Computed values

| Crystal | System | Functional | Remark | Result |
|---|---|---|---|---|
| Si(110), with one H on each top Si atom | etch step I2(g) → I (on a further Si) + I (on a further Si), with the surface's Si-Si parted, and Si-H formed (the first reaction of I2 near the Si-Si back bond of (*Si)(*SiH)2SiI), 1.25 nm² cell | transition-state theory on HSE06-D3(BJ)//r2SCAN+rVV10 | r2SCAN+rVV10 missed its lab check on barriers; a lower path may exist; another bond may react more easily | log10 of the reaction rate per free site in s⁻¹ from the gas phase at 1 Torr and 25 °C -13.7; log10 of the reaction rate per free site in s⁻¹ from the gas phase at 1 Torr and 250 °C -7.2; log10 of the reaction rate per free site in s⁻¹ from the gas phase at 1 Torr and 600 °C -3.6; log10 of the elementary-step rate constant in s⁻¹ from the adsorbed state at T = 25 °C -11.6; log10 of the elementary-step rate constant in s⁻¹ from the adsorbed state at T = 250 °C -1.4; log10 of the elementary-step rate constant in s⁻¹ from the adsorbed state at T = 600 °C 3.9 |
| α-cristobalite SiO$_{2}$(101) with 4.9 Q3 silanols (single Si-OH) per nm² | reaction O-Co(MeCp)* + H2O → O-Co(OH)* + MeCpH (co-reactant's ligand exchange; following O-H* + Co(MeCp)2 → O-Co(MeCp)* + MeCpH; the grafted Co is bonded to one O and one OH of the surface), 1.63 nm² surface cell | transition-state theory on r2SCAN+rVV10 | this method missed its lab check on barriers; a higher saddle may lie on the way; a spin crossing wasn't calculated; the products lie above the transition state; the reference surface relaxed to a lower form | log10 of the reaction rate per free site in s⁻¹ from the gas at 1 Torr and 100 °C -2.1; log10 of the reaction rate per free site in s⁻¹ from the gas at 1 Torr and 200 °C -1.4; log10 of the reaction rate per free site in s⁻¹ from the gas at 1 Torr and 300 °C -0.9; log10 of the reaction rate per free site in s⁻¹ from the gas at 1 Torr and 400 °C -0.5; log10 k$_{ads}$→TS (k in s⁻¹) at 100 °C -0.9; log10 k$_{ads}$→TS (k in s⁻¹) at 200 °C 2.0 |
| (0001) surface of α-Al$_{2}$O$_{3}$, hydroxylated with 15.3 bridging OH per nm² | reaction O-AlMe(OiPr)* + N2O → O-Al(OMe)(OiPr)* + N2 (oxidant's insertion; following O-H* + AlMe2(OiPr) → O-AlMe(OiPr)* + CH4; the grafted Al is bonded to one O and one OH of the surface), 1.37 nm² supercell | transition-state theory on rev-vdW-DF2//r2SCAN+rVV10 | not checked against measurements | log10 of the reaction rate per free site (s⁻¹) from the gas phase at 1 Torr and 100 °C -10.9; log10 of the reaction rate per free site (s⁻¹) from the gas phase at 1 Torr and 200 °C -8.1; log10 of the reaction rate per free site (s⁻¹) from the gas phase at 1 Torr and 300 °C -6.3; log10 of the reaction rate per free site (s⁻¹) from the gas phase at 1 Torr and 400 °C -4.9; log10 surface reaction rate constant (s⁻¹, from the adsorbed state, 100 °C) -5.6; log10 surface reaction rate constant (s⁻¹, from the adsorbed state, 200 °C) -2.0 |
| otherwise H-covered Ge(001)-2×1 | reaction PCl3(g) → PCl2* + Cl* (dissociative adsorption) at the two atoms of one dimer (bare Ge and bare Ge), 2.56 nm² cell | transition-state theory on r2SCAN+rVV10 | this method missed its lab check on barriers; a higher saddle may lie on the way | log10 of the reaction rate per free site in s⁻¹ from the gas at 1 Torr and 300 °C 2.8; log10 of the reaction rate per free site in s⁻¹ from the gas at 1 Torr and 400 °C 2.6; log10 of the reaction rate per free site in s⁻¹ from the gas at 1 Torr and 500 °C 2.4; log10 k$_{ads}$→TS (k in s⁻¹) at 300 °C 7.3; log10 k$_{ads}$→TS (k in s⁻¹) at 400 °C 8.1; log10 k$_{ads}$→TS (k in s⁻¹) at 500 °C 8.7 |
| H-terminated AlN(0001) apart from the reaction site | reaction In(CH3)3(g) + NH2* → NH(In(CH3)2)* + CH4(g) (exchange with a surface group; the two bonds swap partners) at a surface Al atom, 0.75 ML H coverage, H on an adjacent Al, 1.00 nm² surface cell | transition-state theory on HSE06-D3(BJ)//r2SCAN+rVV10 | not checked against measurements; a lower path may exist; other bonds change too; the surface rearranged as it relaxed | log10 of the reaction rate per free site in s⁻¹ from the gas at 1 Torr and 1100 °C 0.1; log10 of the reaction rate per free site in s⁻¹ from the gas at 1 Torr and 1350 °C 0.2; log10 of the reaction rate per free site in s⁻¹ from the gas at 1 Torr and 1600 °C 0.4 |
| β-Si$_{3}$N$_{4}$(0001) (NH$_{2}$: 6.0/nm², NH: 6.0/nm²) | reaction N-Ta(NH2)(NMe2)3* + NH3 → N-Ta(NH2)2(NMe2)2* + HNMe2 (co-reactant's ligand exchange; following N-H* + Ta(NMe2)5 → N-Ta(NMe2)4* + HNMe2 and then N-Ta(NMe2)4* + NH3 → N-Ta(NH2)(NMe2)3* + HNMe2; the grafted Ta is bonded to one NH of the surface), 1.50 nm² supercell | transition-state theory on rev-vdW-DF2//r2SCAN+rVV10 | r2SCAN+rVV10 missed its lab check on barriers | log10 of the reaction rate per free site (s⁻¹) from the gas phase at 1 Torr and 100 °C -3.2; log10 of the reaction rate per free site (s⁻¹) from the gas phase at 1 Torr and 200 °C -2.2; log10 of the reaction rate per free site (s⁻¹) from the gas phase at 1 Torr and 300 °C -1.5; log10 of the reaction rate per free site (s⁻¹) from the gas phase at 1 Torr and 400 °C -0.9; log10 surface reaction rate constant (s⁻¹, from the adsorbed state, 100 °C) 4.0; log10 surface reaction rate constant (s⁻¹, from the adsorbed state, 200 °C) 5.9 |